First-principles data

crystal; case; theory; remark; result
the reaction cyclo[CCHCHCHCHCH]* → cyclo[CCCHCHCHCH]* + H* on Si-terminated Mo5Si3(110); -; RPBE//rev-vdW-DF2; not checked against measurements; reaction energy relative to isolated adsorbed species, without coadsorbate interactions -0.46 eV
surface reaction CH2CCHC(CH)O_ads → CH2CCHCO_ads + CH_ads at the Al/Ru-terminated (110) surface of RuAl; -; optB88-vdW//rev-vdW-DF2; not checked against measurements; reaction energy relative to isolated adsorbed species, without coadsorbate interactions -0.20 eV
the reaction CHCCHCHCC* + O* → CCCHCHCC* + OH* on Rh(100); -; optB88-vdW//rev-vdW-DF2; not checked against measurements; reaction energy relative to isolated adsorbed species, without coadsorbate interactions 0.11 eV
5-fold site on the ScF3(100) surface; ligand transfer F* + Al(C2H5)3 → C2H5* + AlF(C2H5)2, which hands C2H5 to a top Sc atom (originally bonded to 5 F), 1.62 nm² cell; HSE06-D3(BJ)//r2SCAN+rVV10; "not checked against measurements; the product has a lower form"; "energy of reaction between the separated reactants and the separated products 1.22 eV; desorption energy of the gaseous reaction product 2.17 eV"